Computed values

- otherwise clean Si(001)-2×1, band of the bend of SiH bonded to three Si (2 modes per cell) at the reacting site before the step Cl* + H* → HCl(g) (at the two atoms of one dimer (Si-Cl and Si-H)), 2.4 nm² cell: r²SCAN+rVV10 intensity-weighted average harmonic wavenumber 620 cm^-1, harmonic wavenumber with deuterium substituted for hydrogen 456 cm^-1
- hydroxylated (101) face of α-cristobalite SiO2 with 4.9 OH nm⁻² present as single silanols, band of the torsion of OH bonded to Hf (one mode per cell) at the reacting site before the step Hf-O-H* + ZrCl4 → Hf-O-ZrCl3* + HCl (earlier: HfCl4 binds at O-H and loses Cl as HCl, then H2O replaces the grafted group's Cl with OH, releasing HCl (three times)), in-plane cell area of 1.6 nm²: r²SCAN+rVV10 (remark: such values missed their lab check in r2SCAN+rVV10; less sure, as it couples to atoms that were held) wave number (harmonic) 429 cm^-1, harmonic wavenumber with deuterium substituted for hydrogen 327 cm^-1
- β-Si3N4(0001) with 6.0 NH2/nm² and 6.0 NH/nm², band of the rock of CH3 bonded to N (the 2nd highest in wavenumber of 3 such; 2 modes per cell) at the reacting site after the step N-H* + SiMe2(NMe2)2 → N-SiMe(NMe2)2* + CH4, in-plane cell area of 1.5 nm²: PBEsol (remark: such values missed their lab check in r2SCAN+rVV10; the product may have lower forms) intensity-weighted average harmonic wavenumber 1115 cm^-1
- monoclinic HfO2 [P21/c], Sr–Si complex (Sr_Hf–Si_Hf), charge -2, C1 symmetry, local vibrational mode: the 2nd highest of 3: RPBE at r²SCAN's lattice (remark: its lab check passed, but had no case like this) wave number within the harmonic approximation 869 cm^-1
- hydroxylated alpha-Al2O3 (0001) carrying 15.3 × 10¹⁴ bridging OH/cm², band of the bend of OH bonded to two Al (the higher in wavenumber of 2 such; 2 modes per cell) at the reacting site after the step O-H* + HfCl4 → O-HfCl3* + HCl, in-plane cell area of 1.4 nm²: r²SCAN+rVV10 (remark: such values missed their lab check in r2SCAN+rVV10; the product may have lower forms) intensity-weighted average harmonic wavenumber 934 cm^-1